Computed values

1. Sc4RuIr2Sn [R-3m]: DFT (r2SCAN) L* 72, a* 6, yellowness (b*) 4, C*_ab 8